Simulation summary

tetragonal N1 Ta1 (I4_1md), +1.6% biaxial strain in the (001) plane | HSEsol | computed lowest direct bandgap: 1.210 eV
tetragonal In1 O1 Sc1 Yb2 (P4/mmm) | DFT (r2SCAN) | V/N: 20.2 Å3/atom